Q: What does PBEsol give for GaN (wurtzite), Ca content 12.5% and Si content 12.5% of cation sites (single-domain, fully relaxed Ga36Ca6Si6N48 supercell, one special quasi-random structure) (remark: not checked against measurements)?
A: The piezoelectric tensor component e33 is 0.85 C m⁻², the piezoelectric tensor component e31 is -0.36 C m⁻², the piezoelectric tensor component e15 is -0.32 C m⁻² and the effective piezoelectric stress coefficient e31,f of a clamped film is -0.64 C m⁻².

Q: What does HSE06 give for GaN (wurtzite), Sr content 25% and Zr content 25% of cation sites (single-domain, fully relaxed Ga24Sr12Zr12N48 supercell, one special quasi-random structure) (remark: not checked against measurements)?
A: The piezoelectric tensor component e33 is 1.77 C m⁻², the piezoelectric tensor component e31 is -0.32 C m⁻², the piezoelectric tensor component e15 is -0.24 C m⁻² and the effective piezoelectric stress coefficient e31,f of a clamped film is -1.36 C m⁻².

Task: estimate the PBEsol result for polar orthorhombic (Pca21) ZrO2 with Sr on 3.12% of the cation sites and W on 3.12% of the cation sites (σ = 0, Zr30SrWO64 SQS (one configuration), monodomain, direction 1 = longest axis, direction 3 = +P defined from the fluorite structure) (remark: not checked against measurements).
Answer: piezoelectric tensor component e33 -1.71 C m⁻², piezoelectric tensor component e31 -2.06 C m⁻², piezoelectric tensor component e32 -1.84 C m⁻², piezoelectric tensor component e15 -0.29 C m⁻² and piezoelectric tensor component e24 0.81 C m⁻²

Q: What does PBEsol give for wurtzite-structure AlN with 8.33% of its cation sites occupied by Lu (single-domain (0001) epitaxial film, -2% biaxial strain, alloy modeled by one Al44Lu4N48 SQS) (remark: not checked against measurements)?
A: The piezoelectric tensor component e33 is 1.33 C m⁻², the piezoelectric tensor component e31 is -0.75 C m⁻², the piezoelectric tensor component e15 is -0.48 C m⁻² and the effective piezoelectric stress coefficient e31,f of a clamped film is -1.20 C m⁻².

Task: estimate the r2SCAN+rVV10 result for Gd–Si co-doped polar o-phase ZrO2 (Pca2_1) with Gd on 6.25% and Si on 3.12% of cation sites, compensated by vacancies on 1.56% of O sites (σ = 0, Zr29Gd2SiO63 SQS (one configuration), monodomain, direction 1 = longest axis, direction 3 = +P defined from the fluorite structure) (remark: not checked against measurements; functionals disagree widely).
Answer: piezoelectric tensor component e33 -0.79 C m⁻²

Q: What does r²SCAN give for GaN (wurtzite), Mg content 25% and Ta content 12.5% of cation sites (single-domain, fully relaxed Ga30Mg12Ta6N48 supercell, one special quasi-random structure) (remark: not checked against measurements)?
A: The piezoelectric tensor component e33 is 1.16 C m⁻², the piezoelectric tensor component e31 is -0.38 C m⁻², the piezoelectric tensor component e15 is -0.23 C m⁻² and the effective piezoelectric stress coefficient e31,f of a clamped film is -0.82 C m⁻².

Q: What does PBEsol give for Si-substituted Pca2₁ HfO2, 6.25% of cation sites ((001) layer strained biaxially by -1%, random alloy modelled by a single Hf30Si2O64 SQS, no domain walls, long axis as 1 and polarization direction as 3, fluorite taken as the nonpolar reference) (remark: not checked against measurements)?
A: The piezoelectric tensor component e33 is -1.54 C m⁻², the piezoelectric tensor component e31 is -2.12 C m⁻², the piezoelectric tensor component e32 is -1.70 C m⁻², the piezoelectric tensor component e15 is -0.41 C m⁻² and the piezoelectric tensor component e24 is 0.85 C m⁻².

Q: What does r²SCAN give for polar orthorhombic (Pca21) HfO2 with Eu on 6.25% of the cation sites and compensating vacancies on 1.56% of the O sites (stress-free, one quasi-random Hf30Eu2O63 cell, single domain, axis 1 the long one and 3 along the polarization as counted from fluorite) (remark: not checked against measurements)?
A: The piezoelectric tensor component e33 is -1.32 C m⁻², the piezoelectric tensor component e31 is -1.71 C m⁻², the piezoelectric tensor component e32 is -1.47 C m⁻², the piezoelectric tensor component e15 is -0.28 C m⁻² and the piezoelectric tensor component e24 is 0.59 C m⁻².

Task: estimate the PBEsol result for Er-doped polar orthorhombic Hf0.5Zr0.5O2 (Pca2₁) with Er on 6.25% of cation sites and charge-compensating vacancies on 1.56% of O sites ((111) layer strained biaxially by 0%, random alloy modelled by a single Hf15Zr15Er2O63 SQS, no domain walls, long axis as 1 and polarization direction as 3, fluorite taken as the nonpolar reference) (remark: not checked against measurements).
Answer: piezoelectric tensor component e33 -1.23 C m⁻², piezoelectric tensor component e31 -1.19 C m⁻², piezoelectric tensor component e32 -1.44 C m⁻², piezoelectric tensor component e15 -0.17 C m⁻² and piezoelectric tensor component e24 0.71 C m⁻²

Task: estimate the r2SCAN+rVV10 result for wurtzite Al0.75Sc0.25N with Lu on 4.17% of the cation sites (stress-free, one quasi-random Al34Sc12Lu2N48 cell, single domain) (remark: not checked against measurements).
Answer: piezoelectric tensor component e33 2.26 C m⁻², piezoelectric tensor component e31 -0.72 C m⁻², piezoelectric tensor component e15 -0.28 C m⁻² and effective piezoelectric stress coefficient e31,f of a clamped film -1.95 C m⁻²

Task: estimate the LDA result for Al0.67Sc0.33N (wurtzite), Zn content 2.08% and Ti content 2.08% of cation sites (single-domain, fully relaxed Al30Sc16TiZnN48 supercell, one special quasi-random structure) (remark: not checked against measurements).
Answer: piezoelectric tensor component e33 3.04 C m⁻², piezoelectric tensor component e31 -0.81 C m⁻², piezoelectric tensor component e15 -0.25 C m⁻² and effective piezoelectric stress coefficient e31,f of a clamped film -3.23 C m⁻²

Task: estimate the PBEsol result for wurtzite GaN with La on 33.3% of the cation sites ((0001) film at 0% biaxial strain, one quasi-random Ga32La16N48 cell, single domain) (remark: not checked against measurements).
Answer: piezoelectric tensor component e33 1.14 C m⁻², piezoelectric tensor component e31 -1.12 C m⁻², piezoelectric tensor component e15 -0.76 C m⁻² and effective piezoelectric stress coefficient e31,f of a clamped film -1.69 C m⁻²